Computed values

With HSE06 hybrid DFT, we obtain for a N–B defect pair (N_i–B_Ga) in wurtzite GaN (charge 0, spin 1/2, about Cs symmetry, nucleus: Ga with 4 N at 1.91 to 2.01 Å, 2.41 Å from the atom with the most spin, mean of 2 alike) (remark: the isotropic part lacks core polarization) a ⁶⁹Ga A-tensor eigenvalue of least magnitude of 55.7 MHz, a ⁶⁹Ga principal hyperfine coupling constant (second largest in magnitude) of 59.1 MHz and a principal value of A(⁶⁹Ga) with the greatest magnitude of 81.4 MHz.